DD-PBE0 on HSE06 geometries gives a nearest-neighbor O_i–Mg_Si pair in 4H-SiC (space group P6_3mc) (4H polytype, charge -1, spin 1/2, on the quasi-cubic site of Si, about Cs symmetry, nucleus: Mg with 1 O at 1.94 Å and 4 C at 2.05 to 2.34 Å, part of the defect, 2.34 Å from the atom with the most spin) (remark: the isotropic part lacks core polarization) a ²⁵Mg isotropic hyperfine coupling constant of 2.27 MHz and an axial component b of the ²⁵Mg hyperfine tensor (A∥ = A_iso + 2b) of -0.34 MHz.